| formula | symmetry | method | average H-site bond length (2 nearest neighbors) [Å] |
|---|---|---|---|
| VCuI$_2$H | P2/m, No. 10 | GGA-PBEsol | 1.856 |